Computed values

AcAu3Ba2Si3 (P-6m2, #187) by r²SCAN → formation energy -0.75 eV per atom
B2HfZr (R3m, #160) by r²SCAN → formation energy -0.77 eV per atom
LiMg2Zr (P4/mmm, #123) by GGA-PBE → formation energy 0.01 eV per atom
ErAu (Pm-3m) by r²SCAN → formation energy -0.96 eV per atom